DFT results

* in-plane Nb diffusion at the Rh(111)/TiN(111) coincidence interface (Ti-terminated TiN), surface cell ratio 16:13, misorientation 13.9°, ε1 = -0.4% and ε2 = -0.4% in TiN: r2SCAN meta-GGA (remark: this method missed its lab check; an idealized interface; metastable, as the host can rebuild around the defect) activation energy for migration of the Nb–vacancy pair on Rh sites along [-101] 2.03 eV, activation energy for migration of the Nb–vacancy pair on Rh sites along [1-21] 2.03 eV